Computed values

AM05 gives Rb2SCl4 [I4/mmm] an electron band mass of 1.23 m_e.
rSCAN predicts that MgIrNiIn [F-43m] has an atomic volume of 15.2 A^3/atom.
HSEsol predicts that Rb2MnI6 [Fm-3m] has a total magnetic moment per atom of 0.33 μB/atom.
HSE06+D3 predicts that Cd2Al2Se3Te2 [P-3m1] has a calculated lowest direct band-gap energy E_dir of 1.883 eV.
TASK predicts that Sc2SSe2 [Immm] has a direction-averaged hole mass mh (harmonic mean) of 0.376 m_e.
DFT (PBEsol) gives Nb2W5 [R-3m] an atomic volume of 16.1 A^3/atom.
HSE06 hybrid DFT predicts that NiCu3Al [I4mm] (at 7.5 GPa) has a density of states within about 0.2 eV of the Fermi energy of 0.301 states/eV per atom.
DFT (PBEsol) gives Na2SrMnP2O8 [P-3m1] (remark: doubtful) a direction-averaged hole mass mh (harmonic mean) of 3.500 m_e.
DFT-LDA predicts that TiInF6 [R-3] (remark: doubtful: it relaxed to a cell whose proportions differ from the given one's by over 8%) has a density of states within about 0.2 eV of the Fermi energy of 0.412 states/eV per atom and a maximum site-projected spin moment of 0.000 Bohr magnetons.
r²SCAN+rVV10 predicts that Ge2SnC2 [Imm2] has an atomic volume of 16.4 A^3/atom.
r2SCAN meta-GGA predicts that Pb3Zn4Se7 [Cm] has a calculated Eg of 1.18 eV.
DFT (PBEsol) gives TaNbW6 [P4/mmm] (remark: doubtful: the k-mesh, or the interpolation on it, may be too coarse) a density of states within about 0.2 eV of the Fermi energy of 0.383 states/eV per atom.